Calculated properties

Task: estimate the G0W0 with spin-orbit coupling result for Ba2BiInSe5 (Cmc21, no. 36).
Answer: calculated electronic band gap 1.97 eV
As measured, it has an optical gap of 1.4 eV (powder, 298 K, diffuse reflectance).

Q: What does DFT-PBE give for Li2Pb2O5 (P21/m, no. 11)?
A: The mass per unit volume is 6.73 g/cc, the decomposition energy ΔE_d (compound minus competing phases) is 16 meV atom⁻¹ and the cohesive energy of the solid is 3.94 eV/atom.

Task: estimate the DFT-HSE06 result for Cs2PtI2Cl4 (I4/mmm, no. 139).
Answer: calculated electronic band gap 0.60 eV

Task: estimate the r2SCAN+D4 result for OH2Cl (Cm).
Answer: volume 17.2 Å^3/atom

Q: What does DFT-r2SCAN give for Y4NiSn8 (Pmm2, no. 25)?
A: The E_form is -0.62 eV/atom.

Q: What does DFT-r2SCAN give for CaAl2O(BO3)2 (P-6, no. 174)?
A: The mass per unit volume is 2.41 g/cc, the decomposition energy ΔE_d (compound minus competing phases) is 29 meV atom⁻¹ and the cohesive energy of the solid is 6.50 eV/atom.

Q: What does DFT-r2SCAN give for Hf3Ni4Ge4 (Immm, no. 71)?
A: The E_form is -0.69 eV/atom.

Q: What does DFT-HSE06 give for LiAl(CO3)2 (R-3, no. 148) (remark: without LO-TO splitting)?
A: The highest-frequency Γ mode without LO–TO splitting is 1493 cm⁻¹.

Q: What does LAK give for K2P3 (Fddd)?
A: The volume is 28.6 Å^3/atom.

Q: What does DFT-r2SCAN give for V6P2N (P-62m)?
A: The mass per unit volume is 6.22 g/cc, the decomposition energy ΔE_d (compound minus competing phases) is 166 meV atom⁻¹, the cohesive energy of the solid is 5.18 eV/atom and the density of states at the Fermi level is 0.39 per eV per atom.

Q: What does DFT-PBE give for ScZrBi (Pmmn, no. 59)?
A: The site magnetic moment (max.) is 0.28 Bohr magnetons, the spontaneous magnetization is 0.00 T, the magnitude of the spin polarisation of the Fermi-level density of states is 0.0 % and the energy advantage of parallel spin alignment over the best alternative arrangement is -1 meV per magnetic atom.

Task: estimate the optB86b-vdW result for LuCl2F (Immm, no. 71).
Answer: calculated smallest direct bandgap minus fundamental bandgap of an isolated layer 0.19 eV, IP of the freestanding monolayer 8.32 eV, vacuum level difference across the freestanding monolayer 0.00 eV, calculated band gap shift of the free-standing single layer relative to the bulk 0.39 eV and total magnetic moment per area of an isolated single layer 0 μB per nm²

Q: What does DFT-PBE give for CrMo2O6 (P42/mnm)?
A: The net magnetic moment μ is 0.00 Bohr magnetons per atom.

Q: What does DFT-HSE06 give for MgPdH6 (Fm-3m)?
A: The calculated electronic band gap is 2.29 eV.

Q: What does DFT-r2SCAN give for Sr2NbHO3 (Immm, no. 71)?
A: The mass per unit volume is 5.31 g/cc, the decomposition energy ΔE_d (compound minus competing phases) is 114 meV atom⁻¹ and the cohesive energy of the solid is 5.33 eV/atom.

Task: estimate the DFT-r2SCAN result for SCl4 (P-1).
Answer: ε_∞ 3.70